Crystal  System  Functional  Remark  Result
zinc blende Al0.75Sc0.25N with Ga on 8.33% of the cation sites  stress-free, one quasi-random Al32Sc12Ga4N48 cell  HSE06 on r2SCAN+rVV10 geometries  this method missed its lab check  calculated bandgap energy (counting any defect levels) 4.19 eV
reaction SiH3SiHSiH3* → SiH3SiH* + SiH3* on Si-terminated IrSi(011) (axes b < a < c)  -  r2SCAN+rVV10//rev-vdW-DF2  not checked against measurements; an adsorbate has partly split  reaction energy E_rxn, non-interacting separate adsorbates -0.82 eV